Calculated properties

HSE06 hybrid DFT predicts that defect complex V_O + 2 F near the heterointerface of an amorphous HfO₂ film on amorphous Al₂O₃ (0.1 Å into the a-Al₂O₃ from interface 1) (remark: one site in one model; a metastable level; includes a wider rearrangement of the stack; its depth differs with its charge; this method missed its lab check) has a (+1/0) charge transition level above the a-HfO₂ VBM of 1.11 eV.

HISS predicts that an O vacancy with added H near the interface of amorphous HfO2 on amorphous SiO2 (1.5 Å into the amorphous SiO2 from interface 1) (remark: one site in one model; the passivant doesn't stay bonded at the defect; its depth differs with its charge; the same calculation in HSE06 missed its lab check) has a (+3/+1) charge transition level above the a-HfO₂ VBM of 2.77 eV.